Calculations on the reaction Ru(C2H5)Cp(CO)2* → Ru(C2H5)(CO)2* + (Cp)* on Ru(0001) precovered with 7.5 NH per nm² (1.59 nm² cell) with harmonic transition-state theory on RPBE//rev-vdW-DF2 (remark: may be too fast, as any rise to the separated fragments isn't counted; the reactant is unbound in this method, so this means little) yield a log10(kf/s⁻¹) at 200 °C of 4.3, a log10(kf/s⁻¹) at 300 °C of 6.2 and a log10(kf/s⁻¹) at 400 °C of 7.5.
Calculations on the surface step CH2CCCCH* + O* → CHCCCCH* + OH* on the (110) face of molybdenum with harmonic transition-state theory on rev-vdW-DF2 (remark: this method missed its lab check on barriers) yield a log10 of the forward rate coefficient in s⁻¹ per surface site at 200 °C, for unit coverages of the reactants of -1.4, a log10 of the forward rate coefficient in s⁻¹ per surface site at 300 °C, for unit coverages of the reactants of 1.1, a log10 of the forward rate coefficient in s⁻¹ per surface site at 400 °C, for unit coverages of the reactants of 2.8 and a log10 of the reverse rate coefficient in s⁻¹ per surface site at 300 °C, for unit coverages of the reacting species of 6.7.